AuFeY2 (P4/mmm), +1.5% biaxial (001) strain at constant perpendicular cell length / DFT (PBEsol) (remark: doubtful) / E_MCA (positive: easy axis, negative: easy plane) -0.193 meV atom⁻¹ / MCA energy density (+ easy axis, − easy plane) -1.482 MJ/m³ / E(ε) − E(0) 3.710 meV atom⁻¹
BiZnAg (C2/m) / PET-OMat-S (machine-learned potential) (remark: without LO-TO splitting) / ω_max(Γ) 150 cm⁻¹